Computed values

With G0W0@ωB97X-D3(BJ)//ωB97X-D3(BJ), we obtain for gaseous Si(iPr)F2 (name: difluoro(isopropyl)silicon) (remark: not checked against measurements) an IE of occupied level 19, numbered from the top with degenerate levels merged of 22.8 eV, an IE of occupied level 20, numbered from the top with degenerate levels merged of 25.4 eV, an IE of occupied level 21, numbered from the top with degenerate levels merged of 37.0 eV and an IE of occupied level 22, numbered from the top with degenerate levels merged of 37.5 eV.